Computed values

According to r2SCAN meta-GGA, the Ta-Cl pair (Ta on Cu's site and Cl on Cu's site) in Cu [Fm-3m, cubic] (supercell of 108 sites, relaxed pair distance 4.96 Å, unrelaxed 5.05 Å, 1 shared host neighbour) has a relaxation volume difference ΔΩ_rel (pair minus sum of isolated defects) of 0.1 Å³, a greatest distance moved by a host atom of 0.11 angstrom, a net Bader charge of tantalum of 1.17 e, a shortest Ta-Cu interatomic distance of 2.54 angstrom, a Ta off-site displacement of 0.01 angstrom and a net Bader charge of chlorine of -0.61 e.